Within PBEsol, orthorhombic NiSi2P3 [Imm2, orthorhombic] (geometry optimized at the r²SCAN level, axis convention a < c < b) is found to have a specific Sharvin conductance, (001) plane of 0.162 ×10¹⁵ S/m², a specific Sharvin conductance, (100) plane of 0.319 ×10¹⁵ S/m², a specific Sharvin conductance, (010) plane of 0.145 ×10¹⁵ S/m², a specific Sharvin conductance, (110) plane of 0.312 ×10¹⁵ S/m², a specific Sharvin conductance, (101) plane of 0.291 ×10¹⁵ S/m² and a specific Sharvin conductance, (011) plane of 0.159 ×10¹⁵ S/m². orthorhombic Hf2CuSi4 [Cmcm, orthorhombic] (r2SCAN cell and atomic positions, with b > a > c) was studied in LAK, where its specific Sharvin conductance, (111) plane equals 0.355 ×10¹⁵ S/m². cubic La3TlC [Pm-3m, cubic] (relaxed using the r2SCAN functional) was studied in LAK, where its specific Sharvin conductance, (001) plane equals 0.180 ×10¹⁵ S/m², its specific Sharvin conductance, (110) plane equals 0.179 ×10¹⁵ S/m² and its specific Sharvin conductance, (111) plane equals 0.181 ×10¹⁵ S/m². LuGa3 [Pm-3m] was studied in RPBE (remark: not checked against measurements), where its specific Sharvin conductance, (001) plane equals 0.790 ×10¹⁵ S/m², its specific Sharvin conductance, (110) plane equals 0.790 ×10¹⁵ S/m², its specific Sharvin conductance, (111) plane equals 0.779 ×10¹⁵ S/m² and its orientation-averaged ballistic conductance per unit area equals 0.792 ×10¹⁵ S/m². Within LAK, tetragonal Pd5GaAs [P4/mmm, tetragonal] (relaxed using the r2SCAN functional) is found to have a specific Sharvin conductance, (001) plane of 0.244 ×10¹⁵ S/m², a specific Sharvin conductance, (100) plane of 0.206 ×10¹⁵ S/m², a specific Sharvin conductance, (110) plane of 0.214 ×10¹⁵ S/m², a specific Sharvin conductance, (101) plane of 0.215 ×10¹⁵ S/m² and a specific Sharvin conductance, (111) plane of 0.213 ×10¹⁵ S/m². C14 Laves phase BaMg2 (relaxed using the r2SCAN functional) was studied in HSE06, where its specific Sharvin conductance, (0001) plane equals 0.177 ×10¹⁵ S/m², its specific Sharvin conductance, (10-10) plane equals 0.364 ×10¹⁵ S/m², its specific Sharvin conductance, (11-20) plane equals 0.374 ×10¹⁵ S/m² and its specific Sharvin conductance, (10-11) plane equals 0.337 ×10¹⁵ S/m². hexagonal MgAu2Ga [P63/mmc, hexagonal] (relaxed using the r2SCAN functional) was studied in LAK, where its specific Sharvin conductance, (0001) plane equals 0.359 ×10¹⁵ S/m², its specific Sharvin conductance, (10-10) plane equals 0.606 ×10¹⁵ S/m², its specific Sharvin conductance, (11-20) plane equals 0.577 ×10¹⁵ S/m² and its specific Sharvin conductance, (10-11) plane equals 0.580 ×10¹⁵ S/m². Within RPBE, cubic HfIr3 [Pm-3m, cubic] (remark: not checked against measurements) is found to have a specific Sharvin conductance, (001) plane of 0.927 ×10¹⁵ S/m², a specific Sharvin conductance, (110) plane of 0.897 ×10¹⁵ S/m², a specific Sharvin conductance, (111) plane of 0.904 ×10¹⁵ S/m² and an orientation-averaged ballistic conductance per unit area of 0.910 ×10¹⁵ S/m². cubic Li2PdGa [F-43m, cubic] (relaxed using the r2SCAN functional) was studied in r2SCAN, where its specific Sharvin conductance, (001) plane equals 0.935 ×10¹⁵ S/m², its specific Sharvin conductance, (110) plane equals 0.887 ×10¹⁵ S/m² and its specific Sharvin conductance, (111) plane equals 0.904 ×10¹⁵ S/m². Within LAK, orthorhombic NbPSe [Immm, orthorhombic] (relaxed using the r2SCAN functional, a the shortest axis and c the longest) is found to have a specific Sharvin conductance, (001) plane of 0.185 ×10¹⁵ S/m², a specific Sharvin conductance, (100) plane of 0.300 ×10¹⁵ S/m², a specific Sharvin conductance, (010) plane of 0.318 ×10¹⁵ S/m², a specific Sharvin conductance, (110) plane of 0.324 ×10¹⁵ S/m², a specific Sharvin conductance, (101) plane of 0.293 ×10¹⁵ S/m² and a specific Sharvin conductance, (011) plane of 0.309 ×10¹⁵ S/m². Within LAK, hexagonal CaRh6As4 [P-6m2, hexagonal] (relaxed using the r2SCAN functional) is found to have a specific Sharvin conductance, (0001) plane of 0.411 ×10¹⁵ S/m², a specific Sharvin conductance, (10-10) plane of 0.384 ×10¹⁵ S/m², a specific Sharvin conductance, (11-20) plane of 0.393 ×10¹⁵ S/m² and a specific Sharvin conductance, (10-11) plane of 0.394 ×10¹⁵ S/m². CaNi2Si [P63/mmc] was studied in r2SCAN+SOC (remark: not checked against measurements), where its specific Sharvin conductance, (0001) plane equals 0.319 ×10¹⁵ S/m², its specific Sharvin conductance, (10-10) plane equals 0.894 ×10¹⁵ S/m², its specific Sharvin conductance, (11-20) plane equals 0.883 ×10¹⁵ S/m², its specific Sharvin conductance, (10-11) plane equals 0.852 ×10¹⁵ S/m² and its orientation-averaged ballistic conductance per unit area equals 0.737 ×10¹⁵ S/m².